First-principles data

amorphous In-Ga-O with In:Ga = 1:2, Ga atom (bonded to 4 O; 2.33 Å from the defect) at interstitial H (charge -1; as a hydroxyl; nearest metals Ga at 2.3 Å, Ga at 2.4 Å, Ga at 2.6 Å, Ga at 3.0 Å and In at 3.3 Å) by r2SCAN (remark: not checked against measurements; a learned potential made the glass; metals trap two of the electrons, and in HSE06 such forms are almost never as stable as charge +1; without the cell's charged background, about 0.2 eV higher per unit of positive charge; with the core hole its sign may differ) -> initial-state contribution to the Ga 1s binding energy shift from the average over Ga atoms in the defect-free film 0.01 eV, initial-state Ga 1s core-level binding energy shift relative to the same atom in the defect-free structure 0.20 eV